the gas-phase dissociation Zr(O)H → ZrH + O was studied in CCSD(T)//ωB97X-D3(BJ) (remark: not checked against measurements; some of this molecule's thresholds have a large triples correction; a ground state's spin is unsure), where its bond dissociation energy at 0 K equals 8.17 eV.

the vapor-phase elimination of atomic Br from WBr₄ to give WBr₃ was studied in B2GP-PLYP-D3(BJ)//ωB97X-D3(BJ) (remark: not checked against measurements), where its bond dissociation energy at 0 K equals 3.47 eV.

Within PBE0-D3(BJ)//ωB97X-D3(BJ), the gas-phase dissociation Al(OiPr) → Al + OiPr (remark: not checked against measurements) is found to have a bond dissociation energy at 0 K of 4.87 eV.

the gas-phase dissociation NC4H8 → C4H7N (SMILES C1=NCCC1) + H (parent molecule: the neutral radical of the pyrrolidino ligand) was studied in PBE0-D3(BJ)//ωB97X-D3(BJ) (remark: not checked against measurements), where its bond dissociation energy at 0 K equals 1.38 eV.

the vapor-phase elimination of atomic O from P(O)H₂ to give PH₂ was studied in CCSD(T)//ωB97X-D3(BJ) (remark: not checked against measurements), where its bond dissociation energy at 0 K equals 4.56 eV.

the vapor-phase elimination of atomic H from AsO₂H to give AsO₂ was studied in B2GP-PLYP-D3(BJ)//ωB97X-D3(BJ) (remark: not checked against measurements), where its bond dissociation energy at 0 K equals 2.39 eV.

the gas-phase dissociation Zn(CH2Ph)Cl → Zn(CH2Ph) + Cl was studied in PBE0-D3(BJ)//ωB97X-D3(BJ) (remark: not checked against measurements), where its bond dissociation energy at 0 K equals 4.47 eV.

the vapor-phase elimination of atomic N from N₂H to give NH (parent molecule: diazenyl radical) was studied in CCSD(T)//ωB97X-D3(BJ) (remark: not checked against measurements; the neutral has a lower form), where its bond dissociation energy at 0 K equals 5.84 eV.

Within PBE0-D3(BJ)//ωB97X-D3(BJ), the gas-phase dissociation NMe2Pr → (CH3)2NCH2CH2 + CH3 (parent molecule: N,N-dimethylpropylamine) (remark: not checked against measurements) is found to have a bond dissociation energy at 0 K of 3.67 eV.

Within B2GP-PLYP-D3(BJ)//ωB97X-D3(BJ), the vapor-phase elimination of atomic Cl from ZrCl₄(PH₃) to give ZrCl₃(PH₃) (remark: not checked against measurements) is found to have a bond dissociation energy at 0 K of 4.77 eV.

Within ωB97M-V//ωB97X-D3(BJ), the gas-phase dissociation HfHCl2 → HfHCl + Cl (remark: not checked against measurements; spin-contaminated) is found to have a bond dissociation energy at 0 K of 5.30 eV.

Within r2SCAN-D4//ωB97X-D3(BJ), the vapor-phase elimination of atomic F from SiH₂FI to give SiH₂I (remark: not checked against measurements) is found to have a bond dissociation energy at 0 K of 6.24 eV.